DFT results

| Compound | Symmetry | System | Method | Remark | Activation energy of diffusion with equilibrium vacancies (Cu-rich) [eV] | Activation energy of diffusion with equilibrium vacancies (Al-rich) [eV] |
|---|---|---|---|---|---|---|
| CuAl2 | No. 140 | vacancy-assisted iridium migration, starting pair Ir_Al–V_Al, lowest pair with Ir at Cu's site, elemental or spontaneous-vacancy rich limits, no competing compounds | RPBE on r²SCAN geometries | the same calculation in r2SCAN missed its lab check; a lower, disordered structure isn't counted; diffusion in real samples may be far faster | 1.70 | 1.93 |